## RuSbAs in P2_1/c
PBEsol results
volume: 18.7 Å³ per atom

## NbAu2 intermetallic in P6/mmm, In(Nb), 1/9 substitution
PET-OMat-S (machine-learned potential) results
substitution energy: 0.88 eV

## MoMn2Al intermetallic, (110) film, approximately 8 Å thick
PBEsol+DMFT results
theoretical band gap: 0.00 eV

## HgAg2GeSe2Te2 in Fmm2, (110) surface plane, 15.3-Å-thick slab
r2SCAN+rVV10 results
ionization energy: 5.32 eV

## Hf8CN7 in P2/m
r2SCAN results
lattice constant a: 5.463 Å
lattice constant b: 3.157 Å
lattice constant c: 10.88 Å

## RuIrPd intermetallic in P3m1, (11-20) surface plane, 5.4-Å-thick slab
HSE06 results
remark: doubtful: it includes the strain energy of another functional's geometry
surface energy: 2.71 J/m²

## Cu3SbS4 in Pmn21, Sc substituting for Cu (site 2 of 2), 1 in 12
HSE06 results
density of states within about 0.4 eV of the Fermi level: 0.015 states/eV per atom

## Sr4YSe5 (strontium yttrium selenide) in I4/m, neutral Sr(i), 30 atoms per supercell, pure elements as reference
PET-OMat-S (machine-learned potential) results
formation energy: 4.65 eV

## MoW2S4Te2, neutral V(S) (site 4 of 4) in a sheet, 27 atoms/cell
PBEsol results
remark: doubtful
electron affinity: 3.79 eV

## TbRu2P2 in I4/mmm, (100) surface, 4.0 Å film
HISS results
remark: doubtful
work function: 4.37 eV

## Ag5Al3 in C2/m, neutral Ag vacancy (site 1 of 3), 24-atom cell, Ag-rich
PBEsol results
formation energy: 0.68 eV

## A15 Mo3Ge in Pm-3n, Re substituting for Ge, 1 in 8
r2SCAN+SOC results
density of states within about 0.4 eV of the Fermi level: 0.580 states/eV per atom

## ScAgZn2 intermetallic in Fm-3m, (110) surface plane, 4.5-Å-thick slab
r2SCAN results
surface energy: 1.19 J/m²

## Au5Ag7 in Pmm2, neutral Au interstitial, 36-atom cell
r2SCAN-L results
remark: doubtful
density of states within about 0.4 eV of the Fermi level: 0.253 states/eV per atom

## Ge5Si2C in Pm, P(Ge) (site 3 of 5), 1/20 substitution
HSE06 results
remark: doubtful: it includes the strain energy of another functional's geometry
substitution energy: 0.93 eV

## Ho2CN2O2 in P-3m1
PBEsol results
largest spin moment on one atom: 3.841 μB

## ordered Sc0.75In0.25N in I4/mmm, C(N) (next to 2 In and 4 Sc), x_C = 12.5%
r2SCAN results
lattice constant a: 4.552 Å
lattice constant c: 9.234 Å
mean distance from the doped site to its 6 nearest neighbours: 2.294 Å
change in volume per atom: 1.434 %

## Sc8Fe3RuPd4 intermetallic in I4/mmm
PBEsol results
energy of mixing from Sc2RuPd and Sc2FePd in the P4/mmm structure: 2.681 meV/atom

## Ta4V4Ga3Ge (tantalum vanadium gallium germanide) in P2/m
BEEF-vdW results
remark: doubtful: it includes the strain energy of another functional's geometry
energy of mixing from TaVGa and TaVGe in the Imma structure: -9.817 meV/atom

## L12 Cu3Au, (311) surface plane, 6.7-Å-thick slab
LDA results
surface energy: 2.26 J/m²

## Pd3Al in I4/mcm, neutral C interstitial, 32-atom cell
r2SCAN results
density of states within about 0.4 eV of the Fermi level: 0.364 states/eV per atom

## WMo3Se4Te4, neutral Te vacancy (site 2 of 4) in a sheet, 72-atom cell
HSEsol results
remark: doubtful
electron affinity: 4.45 eV

## molybdenum diphosphide (MoP2) in Cmc2_1, In(Mo), 1/12 substitution
r2SCAN results
density of states within about 0.4 eV of the Fermi level: 0.228 states/eV per atom

## NbW6Mo intermetallic in P4/mmm, neutral V(Mo), 32 atoms/cell
EV93 results
density of states within about 0.4 eV of the Fermi level: 0.506 states/eV per atom

## Ca2PtAu intermetallic in Amm2, (010) surface plane, 3.9-Å-thick slab
HSE06 results
remark: doubtful
density of states within about 0.2 eV of the Fermi level: 0.482 states/eV per atom

## CsRb2OsO4 (cesium rubidium osmium oxide) in I-4m2, Ir(Os), 1/4 substitution
BEEF-vdW results
remark: doubtful: it includes the strain energy of another functional's geometry
substitution energy: 0.83 eV

## MnPt4Fe5 intermetallic in P4/m
LDA results
magnetic moment: 1.85 μB per atom

## GaIn7AsSb7 in P1, neutral V(In) (site 5 of 7), 48 atoms/cell
AM05 results
remark: doubtful: the moment doesn't fit the electron count, so bands are partly filled on this k-mesh
net spin moment of the cell: 0.566 μB
largest spin moment on one atom: 0.096 μB

## Co13Ni3 intermetallic in Amm2, neutral V(Co) (site 4 of 7), 32 atoms/cell
r2SCAN results
mean outward shift of the defect site's first shell of neighbours: -0.033 Å
largest shift of a host atom: 0.050 Å

## BiAs3Se3O4 in Amm2
r2SCAN results
formation energy: -0.49 eV per atom

## Ca3STe2 in P63/mmc, (10-10) surface, 7.3 Å film
LDA results
remark: doubtful: the cells may differ in a second way, such as a distortion that only some of them made, so their differences needn't come from the stated change
theoretical band gap: 0.55 eV

## Al2In3P3Sb2 in Cm
PBEsol results
volume: 26.8 Å³ per atom